{"compound": "In2P2S2Te5Se", "space_group": "P1", "system": "+1% uniaxial strain along [010]", "method": "DD-RSH-CAM", "computed E_g (direct) [eV]": 1.547}
{"compound": "half-Heusler TiPtGe", "space_group": "F-43m", "system": "+1% uniaxial strain along [001]", "method": "DFT (LDA)", "mean atomic volume [Å³/atom]": 17.1}
{"compound": "tetragonal Y3Cd2Ag", "space_group": "P4/mmm", "method": "MS-PBEl", "enthalpy of formation [eV atom⁻¹]": -0.43}
{"compound": "rhombohedral CsSbSTe", "space_group": "R3m", "method": "hybrid DFT (HSE06)", "mean atomic volume [Å³/atom]": 34.0}